DFT results

r2SCAN+rVV10 run on SiS2 in No. 142 finished: compression modulus = 21 GPa
Boltzmann equation in r2SCAN run on PbGa2Al2O7 in No. 15, temperature: 300 finished: average κL at 300 K (BTE, r2SCAN) = 3.93 W/(m·K), lowest directional κL at 300 K (r2SCAN, phonon BTE) = 2.83 W/(m·K), κph anisotropy ratio (max/min, 300 K, r2SCAN-BTE) = 2.13, mean relative phonon linewidth at 300 K (r2SCAN) = 1.8 %, relative coherence contribution to the lattice thermal conductivity at 300 K (r2SCAN) = 12 %
DFT-r2SCAN run on InHfTaO6 in No. 102, (110) surface plane finished: specific surface energy = 1.25 J/m2
the Bethe-Salpeter equation for an X-ray absorption spectrum (on r2SCAN's bands) run on (CO2)(BF3)2 in P-1 finished: O K-edge XANES first-peak cross section (BSE) = 5.96 Mb